Calculations on a surface Hf atom (bonded to 6 O, and to N of the adsorbate; 1.4 Å below the adsorbate-free surface's top heavy atom) beside intact adsorbed Ta(NMe2)5 on a-HfO2 (6.7 OH/nm²) (0.84 nm⁻² coverage) with r²SCAN on r²SCAN+rVV10 geometries (remark: one small patch, and a learned potential made the glass; a bond of the surface opens) yield a Bader charge on Hf in the ground state of 2.65 e and a final-state Bader charge of Hf, including the core-hole charge of 2.77 e.